Relaxed structures from a DFT study of interstitial C near the interface of nitrided SiO2 on the polar faces of 4H-SiC

They can include metastable forms and reference structures, such as a clean host or a free molecule. Learned potentials proposed many of the starting structures, and made any amorphous part.

A periodic cell (C84H3N13O62Si122), relaxed in r2SCAN:
284
Lattice="11.0972 0 0 -0.4268 11.089 0 -0.4669 -0.38 26.8402" pbc="T T T"
C 7.997 0.698 0.537
C 2.037 2.054 0.709
C 3.298 7.282 0.688
C 0.22 7.942 0.681
C 10.141 2.935 0.792
C 6.353 6.51 0.75
N 5.018 1.374 0.912
C 1.227 5.052 0.858
N 8.389 8.777 0.874
N 5.419 9.559 0.854
N 2.462 10.243 0.931
N 10.554 10.964 0.888
N 7.108 3.607 0.962
N 4.208 4.28 0.963
N 9.262 5.818 0.999
Si 7.119 9.999 1.24
Si 9.741 1.129 1.301
Si 6.694 1.902 1.341
Si 5.041 7.847 1.271
Si 2.006 8.544 1.323
Si 10.058 9.281 1.287
Si 4.153 10.752 1.348
Si 1.588 0.317 1.351
Si 3.771 2.584 1.352
Si 0.776 3.326 1.421
Si 8.789 4.131 1.427
Si 5.855 4.772 1.431
Si 2.958 5.507 1.418
Si 8.062 7.07 1.398
Si -0.147 6.243 1.46
C 1.591 0.371 3.238
C 9.699 1.127 3.205
C 6.727 1.857 3.228
C 3.727 2.587 3.248
C 5.008 7.765 3.187
C 2.004 8.487 3.218
C 10.139 9.23 3.201
C 7.149 10.019 3.167
C 4.16 10.728 3.234
C 0.76 3.326 3.288
C 8.845 4.083 3.294
C 5.869 4.822 3.299
C 2.897 5.554 3.285
C -0.109 6.278 3.31
C 7.994 7.05 3.275
Si 6.305 0.138 3.847
Si 3.725 8.997 3.845
Si 8.855 10.48 3.837
Si 3.301 0.866 3.873
Si 0.315 1.597 3.878
Si 8.425 2.347 3.882
Si 5.439 3.083 3.894
Si 2.467 3.821 3.909
Si 10.562 4.551 3.92
Si 7.57 5.322 3.92
Si 4.595 6.056 3.901
Si 1.603 6.772 3.892
Si 9.703 7.531 3.902
Si 6.713 8.292 3.852
Si 0.734 9.731 3.86
C 6.324 0.142 5.731
C 3.724 8.998 5.749
C 8.859 10.472 5.747
C 3.309 0.869 5.763
C 0.32 1.597 5.772
C 8.436 2.345 5.776
C 5.445 3.087 5.787
C 2.462 3.824 5.797
C 10.565 4.554 5.801
C 7.57 5.317 5.803
C 4.59 6.057 5.792
C 1.596 6.767 5.775
C 9.701 7.528 5.793
C 6.707 8.278 5.766
C 0.74 9.726 5.756
Si 4.198 10.739 6.333
Si 1.602 0.359 6.382
Si 9.712 1.101 6.393
Si 6.733 1.857 6.4
Si 3.738 2.589 6.411
Si 0.754 3.319 6.416
Si 8.849 4.076 6.404
Si 5.862 4.819 6.421
Si 2.885 5.553 6.415
Si -0.117 6.288 6.406
Si 7.989 7.045 6.417
Si 5.001 7.782 6.41
Si 2.01 8.485 6.378
Si 10.135 9.251 6.409
Si 7.152 9.997 6.391
C 4.245 10.758 8.18
C 1.633 0.325 8.269
C 9.724 1.094 8.279
C 6.74 1.871 8.292
C 3.739 2.596 8.301
C 0.757 3.307 8.306
C 8.842 4.082 8.278
C 5.852 4.822 8.313
C 2.879 5.556 8.302
C -0.13 6.285 8.285
C 7.984 7.043 8.315
C 4.988 7.783 8.311
C 1.991 8.464 8.262
C 10.133 9.254 8.314
C 7.155 9.997 8.289
Si 2.573 10.168 8.732
Si 8.01 0.633 8.93
Si 5.031 1.381 8.914
Si 2.056 2.03 8.924
Si 10.109 2.83 8.876
Si 7.146 3.6 8.934
Si 1.166 5.073 8.9
Si 9.265 5.795 8.933
Si 6.266 6.553 8.945
Si 0.285 7.998 8.943
Si 8.422 8.773 8.94
Si 5.442 9.509 8.917
Si -0.074 -0.118 8.952
Si 4.144 4.325 8.953
Si 3.274 7.286 8.96
C 2.906 10.321 10.462
C 10.083 2.84 10.732
C 7.985 0.657 10.836
C 5.077 1.494 10.822
C 2.043 2.035 10.811
C 7.148 3.639 10.832
C 1.144 5.086 10.771
C 9.224 5.783 10.839
C 6.237 6.573 10.844
C 8.402 8.784 10.839
C 5.45 9.518 10.831
C -0.142 -0.091 10.877
C 4.13 4.345 10.867
C 3.217 7.291 10.88
C 0.155 7.914 10.852
Si 0.727 3.322 11.194
C 1.896 10.082 11.322
Si 7.96 7.055 11.444
Si 4.308 10.888 11.425
Si 9.683 1.161 11.46
Si 6.739 1.94 11.453
Si 3.709 2.618 11.483
Si 8.852 4.069 11.452
Si 5.85 4.845 11.484
Si 2.822 5.541 11.505
Si -0.189 6.218 11.5
Si 4.941 7.796 11.491
Si 10.093 9.267 11.492
Si 7.135 10.017 11.46
Si 1.784 8.314 11.579
Si 1.438 0.494 11.766
C 0.702 3.323 12.926
C 6.67 1.909 13.326
C 7.97 7.072 13.313
C 4.096 10.748 13.323
C 9.695 1.19 13.367
C 3.668 2.628 13.399
C 8.875 4.062 13.379
C 5.88 4.85 13.402
C 2.798 5.509 13.45
C 4.935 7.747 13.416
C 1.907 8.445 13.449
C 10.089 9.319 13.41
C 7.088 10.027 13.351
C -0.164 6.251 13.465
C 1.508 0.477 13.693
Si 2.186 3.752 13.923
Si -0.408 4.405 13.934
Si 7.635 5.346 13.94
Si 3.639 8.998 13.918
Si 6.232 0.182 13.955
Si 0.299 1.886 14.027
Si 8.38 2.375 13.957
Si 5.404 3.147 14.007
Si 9.647 7.589 13.981
Si 6.668 8.282 13.976
Si 8.78 10.567 13.967
Si 3.304 0.915 14.052
Si 4.527 5.981 14.066
Si 1.53 6.709 14.139
Si 0.675 9.748 14.145
C 0.691 3.377 15.254
H 6.679 8.273 15.458
O 8.373 2.201 15.598
O 7.921 5.464 15.558
O 3.446 8.976 15.551
O 8.539 10.742 15.605
N 6.288 0.422 15.7
O 3.641 0.981 15.667
O 4.538 5.7 15.71
N 9.483 7.777 15.697
N 5.369 3.123 15.769
N 1.607 6.78 15.909
N 0.708 9.417 15.881
Si 7.909 0.758 16.215
Si 5.059 1.485 16.317
H 0.675 3.38 16.342
Si 2.118 8.432 16.319
Si 8.955 6.326 16.458
Si 4.994 4.513 16.748
O 10.319 5.447 16.746
Si 10.447 8.765 16.745
Si 0.581 6.248 17.219
O 6.103 5.181 17.736
O 7.896 0.86 17.794
O 3.895 3.941 17.841
O 8.194 6.79 17.776
O 0.002 7.676 17.771
O 2.598 8.405 17.841
O 4.915 1.537 17.934
O 9.72 9.684 17.862
O 1.145 5.643 18.634
Si 6.852 6.356 18.55
O 5.929 7.678 18.718
O 0.27 0.648 18.833
Si 3.987 2.602 18.767
O 2.51 1.986 18.974
Si 9.994 10.476 19.239
Si 7.606 0.39 19.303
Si 2.459 8.849 19.375
O 6.018 10.342 19.358
O 2.059 10.416 19.369
Si 1.714 0.737 19.572
O 8.995 -0.217 19.821
Si 5.52 8.839 19.772
O 7.421 5.81 19.954
Si 0.672 6.373 20.045
O 3.931 8.786 20.028
O 10.131 6.219 20.132
O 1.424 7.832 20.111
O 7.39 1.746 20.15
O 4.615 2.825 20.23
O -0.388 9.805 20.57
Si 8.794 5.524 20.765
O 8.918 3.896 20.879
O 1.413 0.86 21.174
O 6.216 8.438 21.168
Si 7.909 2.713 21.355
O 1.187 5.64 21.4
Si 5.121 2.62 21.749
Si 0.206 10.669 21.834
O 6.54 3.388 21.923
O 5.432 1.074 22.153
O 8.57 6.149 22.228
O 7.59 10.418 22.166
O 8.647 1.831 22.5
Si 6.6 9.202 22.523
O 10.523 0.04 22.781
O 3.974 3.118 22.756
O 1.263 9.899 22.795
Si 8.967 0.323 23.003
Si 1.291 5.778 23.002
O 5.305 9.812 23.265
O 2.349 6.918 23.438
Si 5.276 0.243 23.535
Si 7.727 6.611 23.504
O 7.333 8.164 23.477
O 1.825 4.372 23.563
O 6.396 5.701 23.662
O -0.103 6.131 23.728
O 3.714 0.23 23.866
Si 3.181 3.66 24.044
Si 2.037 10.354 24.153
O 8.618 0.004 24.569
O 4.593 7.314 24.689
O 6.139 0.877 24.774
O 4.2 4.677 24.782
Si 5.298 5.857 24.827
O 8.634 6.525 24.819
Si 2.996 7.52 24.783
O 2.58 9.056 24.923
O 1.504 0.123 25.121
O 2.653 2.526 25.069
Si 10.127 6.046 25.093
O -0.049 2.151 25.2
O 8.276 2.365 25.342
Si 7.602 0.865 25.509
O 9.991 4.462 25.453
Si 1.426 1.645 25.676
Si 9.741 2.905 25.814
O 2.531 6.697 26.111
O -0.279 7.14 26.112
O 6.138 5.857 26.2
H 0.803 4.678 26.608

A periodic cell (C84H3N13O62Si122), relaxed in r2SCAN:
284
Lattice="11.0972 0 0 -0.4268 11.089 0 -0.4669 -0.38 26.8402" pbc="T T T"
C 7.993 0.698 0.542
C 2.032 2.054 0.713
C 3.292 7.283 0.692
C 0.215 7.944 0.685
C 10.136 2.936 0.796
C 6.348 6.51 0.753
N 5.012 1.373 0.92
C 1.222 5.053 0.862
N 8.383 8.78 0.883
N 5.413 9.561 0.862
N 2.457 10.245 0.939
N 10.55 10.966 0.896
N 7.102 3.605 0.967
N 4.201 4.279 0.969
N 9.256 5.819 1.003
Si 7.112 10.002 1.249
Si 9.736 1.131 1.307
Si 6.688 1.9 1.347
Si 5.035 7.847 1.275
Si 2.001 8.546 1.329
Si 10.053 9.284 1.294
Si 1.583 0.319 1.358
Si 3.765 2.584 1.359
Si 0.77 3.327 1.425
Si 8.783 4.132 1.429
Si 5.849 4.772 1.434
Si 2.952 5.508 1.423
Si 8.056 7.072 1.402
Si 4.147 10.753 1.356
Si -0.152 6.245 1.463
C 1.586 0.373 3.248
C 9.692 1.129 3.212
C 6.718 1.854 3.237
C 5.003 7.765 3.192
C 2 8.49 3.225
C 10.134 9.234 3.208
C 7.14 10.022 3.178
C 4.152 10.728 3.244
C 3.72 2.586 3.256
C 0.752 3.328 3.292
C 8.838 4.084 3.296
C 5.863 4.822 3.301
C 2.891 5.555 3.289
C -0.114 6.281 3.313
C 7.988 7.052 3.277
Si 8.847 10.482 3.843
Si 6.291 0.137 3.864
Si 3.295 0.864 3.886
Si 0.309 1.598 3.885
Si 8.415 2.349 3.886
Si 5.432 3.084 3.897
Si 2.46 3.822 3.912
Si 10.554 4.555 3.92
Si 7.564 5.324 3.921
Si 4.59 6.057 3.902
Si 1.598 6.776 3.899
Si 9.698 7.534 3.905
Si 6.707 8.292 3.856
Si 3.721 8.998 3.853
Si 0.73 9.733 3.87
C 6.3 0.136 5.759
C 3.302 0.865 5.782
C 0.311 1.599 5.781
C 8.421 2.349 5.78
C 5.436 3.087 5.789
C 2.453 3.824 5.797
C 10.554 4.561 5.799
C 7.563 5.321 5.802
C 4.586 6.056 5.791
C 1.594 6.773 5.784
C 9.698 7.534 5.794
C 6.703 8.278 5.767
C 3.723 8.995 5.757
C 0.739 9.729 5.769
C 8.85 10.477 5.751
Si 1.594 0.362 6.4
Si 9.697 1.108 6.392
Si 6.716 1.856 6.408
Si 3.73 2.591 6.413
Si 0.741 3.329 6.411
Si 8.839 4.082 6.405
Si 5.857 4.819 6.421
Si 2.882 5.553 6.415
Si -0.12 6.295 6.405
Si 7.987 7.048 6.418
Si 5.002 7.776 6.414
Si 2.018 8.491 6.394
Si 10.13 9.257 6.412
Si 7.144 9.995 6.398
Si 4.172 10.724 6.372
C 1.61 0.35 8.3
C 9.697 1.109 8.273
C 6.713 1.863 8.3
C 3.73 2.592 8.299
C 0.738 3.329 8.294
C 8.83 4.091 8.279
C 5.85 4.818 8.311
C 2.882 5.548 8.295
C -0.126 6.302 8.281
C 7.989 7.047 8.312
C 4.999 7.769 8.31
C 2.019 8.483 8.278
C 10.135 9.267 8.312
C 7.148 9.992 8.294
C 4.195 10.724 8.251
Si 2.51 10.199 8.832
Si -0.108 -0.092 8.946
Si 7.989 0.63 8.93
Si 5.003 1.361 8.925
Si 2.03 2.072 8.912
Si 10.093 2.844 8.871
Si 7.134 3.594 8.934
Si 1.167 5.09 8.895
Si 9.273 5.807 8.932
Si 6.28 6.543 8.947
Si 0.307 8.016 8.941
Si 8.431 8.774 8.946
Si 5.448 9.483 8.932
Si 4.147 4.316 8.955
Si 3.295 7.259 8.973
C 2.725 9.96 10.649
C 10.066 2.86 10.726
C 7.95 0.646 10.831
C 4.978 1.368 10.827
C 2.01 2.143 10.777
C 7.13 3.602 10.832
C 1.157 5.124 10.763
C 9.267 5.809 10.838
C 6.284 6.542 10.844
C 0.278 7.999 10.837
C 8.445 8.788 10.841
C 5.467 9.463 10.84
C 10.899 -0.038 10.851
C 4.153 4.299 10.865
C 3.293 7.188 10.883
Si 0.699 3.393 11.182
Si 6.678 1.888 11.445
Si 8.847 4.084 11.448
Si 7.995 7.061 11.443
Si 4.237 10.723 11.44
Si 9.635 1.187 11.452
Si 3.693 2.595 11.482
Si 5.86 4.824 11.484
Si 2.853 5.505 11.505
Si -0.128 6.289 11.488
Si 4.98 7.733 11.497
Si 1.978 8.44 11.518
Si 10.161 9.299 11.488
Si 7.148 9.995 11.46
C 1.656 10.299 11.466
Si 1.308 0.725 11.757
C 0.698 3.338 12.917
C 6.656 1.896 13.316
C 7.997 7.075 13.31
C 7.103 10.021 13.349
C 4.1 10.716 13.338
C 9.688 1.202 13.357
C 3.666 2.62 13.394
C 8.878 4.071 13.372
C 5.893 4.84 13.401
C 2.818 5.493 13.446
C -0.135 6.276 13.449
C 4.97 7.725 13.424
C 1.981 8.448 13.423
C 10.117 9.332 13.395
C 1.504 0.515 13.695
Si 8.37 2.382 13.944
Si 2.188 3.754 13.918
Si -0.404 4.431 13.921
Si 7.646 5.353 13.938
Si 3.681 8.971 13.948
Si 6.235 0.168 13.951
Si 3.307 0.91 14.046
Si 0.285 1.912 14.035
Si 5.403 3.141 14.003
Si 9.675 7.604 13.969
Si 6.696 8.274 13.98
Si 8.798 10.571 13.956
Si 4.544 5.969 14.067
Si 1.568 6.723 14.114
Si 0.721 9.749 14.088
C 0.686 3.398 15.247
H 6.71 8.271 15.461
O 8.363 2.209 15.584
O 7.934 5.479 15.554
O 3.502 8.952 15.579
O 8.556 10.755 15.594
N 6.295 0.412 15.696
O 3.648 0.97 15.661
O 4.551 5.691 15.71
N 9.503 7.796 15.683
N 5.372 3.114 15.764
N 0.748 9.418 15.841
N 1.629 6.781 15.892
Si 7.915 0.76 16.204
Si 5.065 1.474 16.312
H 0.67 3.403 16.336
Si 2.145 8.428 16.309
Si 8.968 6.349 16.449
Si 5.008 4.506 16.746
O 10.329 5.465 16.736
Si -0.613 8.784 16.718
Si 0.597 6.259 17.203
O 6.121 5.176 17.729
O 7.905 0.869 17.783
O 3.911 3.939 17.842
O 8.198 6.811 17.764
O 0.023 7.691 17.751
O 2.604 8.397 17.84
O 9.764 9.708 17.836
O 4.921 1.531 17.929
Si 6.86 6.362 18.539
O 1.15 5.652 18.624
O 5.924 7.675 18.71
O 0.266 0.674 18.847
Si 3.997 2.598 18.764
O 2.517 1.988 18.966
Si 10.004 10.483 19.229
Si 7.611 0.385 19.288
O 6.016 10.343 19.337
O 2.052 10.417 19.35
Si 2.459 8.852 19.368
Si 1.718 0.743 19.57
O 8.992 -0.243 19.799
Si 5.519 8.842 19.76
O 7.431 5.819 19.943
Si 0.677 6.376 20.038
O 3.931 8.796 20.025
O 7.401 1.736 20.146
O 10.135 6.221 20.126
O 1.425 7.837 20.109
O 4.619 2.817 20.23
O -0.382 9.816 20.565
Si 8.8 5.522 20.757
O 8.921 3.894 20.864
O 1.433 0.859 21.176
O 6.222 8.448 21.154
Si 7.914 2.711 21.347
O 1.189 5.645 21.396
Si 5.125 2.618 21.748
Si 0.212 10.675 21.832
O 6.544 3.387 21.914
O 5.435 1.073 22.156
O 8.571 6.134 22.226
O 7.599 10.421 22.164
O 8.648 1.836 22.5
Si 6.606 9.204 22.513
O 10.529 0.054 22.775
O 3.981 3.119 22.758
O 1.261 9.9 22.798
Si 8.972 0.328 23.002
Si 1.292 5.778 22.999
O 5.312 9.81 23.26
O 2.35 6.917 23.441
Si 5.279 0.239 23.536
Si 7.727 6.606 23.497
O 7.337 8.16 23.461
O 1.827 4.37 23.557
O 6.394 5.702 23.664
O -0.1 6.13 23.731
O 3.717 0.224 23.869
Si 3.182 3.66 24.043
Si 2.036 10.353 24.156
O 8.623 0.009 24.569
O 4.592 7.316 24.697
O 6.14 0.872 24.777
O 4.197 4.679 24.785
Si 5.297 5.858 24.829
O 8.633 6.526 24.814
Si 2.994 7.52 24.787
O 2.574 9.055 24.929
O 1.505 0.125 25.124
O 2.651 2.529 25.07
Si 10.126 6.047 25.093
O -0.051 2.153 25.205
O 8.272 2.366 25.346
Si 7.603 0.865 25.51
O 9.989 4.464 25.457
Si 1.425 1.647 25.679
Si 9.738 2.907 25.817
O 2.527 6.697 26.116
O -0.285 7.142 26.115
O 6.137 5.856 26.204
H 0.798 4.678 26.612

A periodic cell (C84H3N13O62Si122, charge +1, net moment 1 μB), relaxed in r2SCAN:
284
Lattice="11.0972 0 0 -0.4268 11.089 0 -0.4669 -0.38 26.8402" pbc="T T T"
C 7.994 0.709 0.54
C 2.038 2.066 0.704
C 6.354 6.517 0.737
C 3.298 7.291 0.678
C 0.22 7.954 0.672
C 10.141 2.946 0.786
N 5.417 9.572 0.85
N 5.018 1.387 0.911
C 1.228 5.062 0.851
N 8.385 8.791 0.873
N 2.462 10.258 0.928
N 10.554 10.978 0.886
N 7.108 3.613 0.964
N 4.207 4.289 0.962
N 9.263 5.828 0.994
Si 7.114 10.013 1.235
Si 1.588 0.332 1.342
Si 9.74 1.143 1.293
Si 6.693 1.91 1.34
Si 3.769 2.595 1.346
Si 5.043 7.855 1.253
Si 2.007 8.557 1.309
Si 10.057 9.295 1.274
Si 4.152 10.767 1.338
Si 0.776 3.337 1.411
Si 8.789 4.14 1.417
Si 5.855 4.782 1.423
Si 2.958 5.518 1.409
Si -0.145 6.253 1.446
Si 8.061 7.08 1.383
C 1.59 0.386 3.235
C 9.697 1.142 3.202
C 6.723 1.864 3.235
C 3.726 2.596 3.25
C 5.014 7.773 3.173
C 2.01 8.503 3.209
C 10.137 9.245 3.192
C 7.141 10.033 3.169
C 4.158 10.745 3.227
C 0.759 3.338 3.282
C 8.844 4.093 3.289
C 5.869 4.831 3.295
C 2.898 5.565 3.28
C -0.106 6.29 3.301
C 7.994 7.059 3.263
Si 6.717 8.301 3.838
Si 3.74 9.014 3.82
Si 0.736 9.747 3.842
Si 8.848 10.496 3.82
Si 6.292 0.147 3.858
Si 3.3 0.874 3.873
Si 0.312 1.61 3.872
Si 8.42 2.359 3.878
Si 5.438 3.094 3.888
Si 2.466 3.832 3.9
Si 10.56 4.562 3.903
Si 7.57 5.333 3.909
Si 4.597 6.067 3.888
Si 1.608 6.787 3.876
Si 9.703 7.541 3.878
C 3.76 9.016 5.717
C 0.744 9.743 5.742
C 8.844 10.493 5.73
C 6.295 0.146 5.766
C 3.302 0.876 5.777
C 0.312 1.613 5.774
C 8.426 2.357 5.78
C 5.443 3.097 5.784
C 2.458 3.837 5.792
C 10.561 4.567 5.788
C 7.571 5.328 5.799
C 4.592 6.066 5.785
C 1.607 6.794 5.768
C 9.703 7.539 5.77
C 6.719 8.285 5.756
Si 2.067 8.529 6.321
Si 1.592 0.374 6.381
Si 9.702 1.115 6.384
Si 6.721 1.865 6.403
Si 3.737 2.602 6.401
Si 0.748 3.34 6.404
Si 8.846 4.088 6.399
Si 5.863 4.826 6.41
Si 2.886 5.565 6.401
Si -0.113 6.299 6.363
Si 7.997 7.052 6.403
Si 5.02 7.789 6.389
Si 10.12 9.272 6.353
Si 7.143 10.005 6.385
Si 4.164 10.736 6.382
C 2.106 8.54 8.183
C 1.588 0.366 8.278
C 9.7 1.103 8.278
C 6.719 1.868 8.302
C 3.736 2.604 8.29
C 0.741 3.348 8.3
C 8.844 4.096 8.284
C 5.855 4.822 8.309
C 2.881 5.564 8.297
C -0.114 6.32 8.254
C 8 7.045 8.315
C 5.023 7.78 8.292
C 10.12 9.272 8.255
C 7.143 9.999 8.291
C 4.166 10.737 8.289
Si 0.389 8.075 8.656
Si -0.113 -0.118 8.931
Si 7.993 0.632 8.93
Si 5.009 1.373 8.926
Si 2.035 2.082 8.889
Si 10.1 2.837 8.871
Si 7.139 3.595 8.931
Si 4.149 4.326 8.945
Si 1.163 5.112 8.905
Si 9.29 5.812 8.931
Si 6.289 6.544 8.936
Si 3.322 7.282 8.913
Si 8.42 8.774 8.926
Si 5.435 9.499 8.93
Si 2.459 10.246 8.905
C 0.686 8.123 10.428
C 10.08 2.822 10.731
C 7.977 0.631 10.84
C 4.989 1.369 10.829
C 2.029 2.051 10.76
C 7.122 3.586 10.835
C 1.143 5.112 10.794
C 6.285 6.527 10.841
C 3.349 7.242 10.844
C 8.335 8.78 10.838
C 5.397 9.484 10.842
C 2.449 10.245 10.84
C -0.131 -0.138 10.865
C 4.135 4.318 10.861
C 9.245 5.768 10.856
Si 0.725 3.313 11.185
C -0.205 7.854 11.354
Si 1.578 0.369 11.511
Si 9.691 1.139 11.462
Si 6.687 1.868 11.453
Si 3.694 2.59 11.469
Si 8.836 4.022 11.46
Si 5.854 4.811 11.489
Si 2.845 5.531 11.508
Si 7.972 7.033 11.46
Si 5.026 7.74 11.497
Si 2.184 8.517 11.482
Si 7.07 10.015 11.472
Si 4.152 10.741 11.464
Si 9.896 9.376 11.641
Si -0.209 6.048 11.718
C 0.706 3.313 12.917
C 6.658 1.873 13.324
C 7.985 7.049 13.326
C 1.933 8.456 13.347
C 9.699 1.159 13.37
C 3.671 2.594 13.377
C 8.88 4.027 13.386
C 5.891 4.822 13.406
C 2.815 5.485 13.449
C 4.958 7.713 13.42
C 7.081 10.008 13.369
C 4.115 10.701 13.356
C 1.577 0.39 13.493
C 10.045 9.336 13.51
C -0.167 6.162 13.609
Si 0.345 1.802 13.925
Si 2.2 3.707 13.916
Si 3.67 8.97 13.934
Si 6.223 0.157 13.976
Si 3.313 0.874 14.017
Si 8.371 2.347 13.955
Si 5.4 3.119 14.009
Si -0.4 4.308 14.02
Si 7.647 5.315 13.956
Si 9.641 7.567 14.036
Si 6.679 8.259 13.998
Si 8.749 10.572 14.035
Si 4.543 5.953 14.075
Si 1.558 6.695 14.13
Si 0.695 9.735 14.095
C 0.735 3.219 15.247
H 6.688 8.245 15.478
O 3.463 8.93 15.549
O 3.595 0.96 15.642
O 8.341 2.204 15.594
O 7.95 5.442 15.567
N 6.252 0.416 15.714
O 4.547 5.688 15.714
N 9.472 7.769 15.733
O 8.486 10.758 15.653
N 5.335 3.104 15.767
N 0.729 9.404 15.83
N 1.643 6.785 15.896
Si 7.858 0.782 16.249
Si 5.005 1.468 16.318
H 0.736 3.166 16.335
Si 2.129 8.431 16.33
Si 8.977 6.299 16.485
O 10.36 5.431 16.727
Si -0.629 8.768 16.738
Si 4.992 4.5 16.759
Si 0.614 6.243 17.212
O 6.109 5.168 17.734
O 0.038 7.677 17.747
O 7.843 0.912 17.82
O 3.889 3.941 17.848
O 8.218 6.742 17.804
O 2.6 8.448 17.847
O 4.859 1.52 17.929
O 9.766 9.696 17.851
O 1.168 5.647 18.629
Si 6.858 6.334 18.568
O 5.949 7.668 18.72
O 0.281 0.657 18.847
Si 3.976 2.607 18.785
O 2.497 2.011 19.017
Si 10.006 10.481 19.243
Si 7.596 0.393 19.325
Si 2.464 8.863 19.394
O 6.014 10.337 19.361
O 2.074 10.432 19.407
Si 1.714 0.749 19.607
O 8.993 -0.232 19.792
Si 5.529 8.829 19.777
O 7.419 5.788 19.972
Si 0.68 6.371 20.046
O 3.94 8.768 20.03
O 10.139 6.206 20.12
O 1.421 7.837 20.104
O 7.399 1.736 20.19
O 4.645 2.833 20.226
O -0.388 9.808 20.576
Si 8.804 5.52 20.775
O 8.929 3.894 20.904
O 1.399 0.865 21.204
O 6.229 8.435 21.172
Si 7.919 2.714 21.386
O 1.198 5.642 21.398
Si 5.128 2.625 21.755
O 6.547 3.388 21.949
Si 0.202 10.662 21.852
O 5.425 1.076 22.155
O 8.585 6.17 22.227
O 7.585 10.434 22.162
O 8.664 1.836 22.528
Si 6.604 9.21 22.524
O 3.967 3.126 22.743
O 10.519 0.018 22.802
O 1.264 9.89 22.802
Si 8.966 0.32 23.017
Si 1.299 5.784 23.001
O 5.304 9.814 23.262
O 2.361 6.922 23.433
Si 5.273 0.244 23.536
Si 7.734 6.626 23.501
O 7.345 8.181 23.481
O 1.824 4.379 23.571
O 6.401 5.718 23.651
O -0.096 6.144 23.723
O 3.712 0.227 23.873
Si 3.184 3.665 24.039
Si 2.036 10.351 24.16
O 8.611 -0.001 24.58
O 4.599 7.32 24.703
O 6.134 0.881 24.776
O 4.209 4.679 24.773
Si 5.305 5.861 24.818
O 8.636 6.532 24.819
Si 3.001 7.522 24.781
O 2.577 9.055 24.936
O 1.503 0.125 25.125
O 2.658 2.53 25.066
Si 10.132 6.054 25.084
O -0.049 2.156 25.196
O 8.274 2.37 25.342
O 9.996 4.47 25.448
Si 7.596 0.873 25.507
Si 1.428 1.651 25.667
Si 9.741 2.913 25.804
O 2.53 6.693 26.106
O -0.276 7.148 26.106
O 6.148 5.849 26.193
H 0.806 4.685 26.601
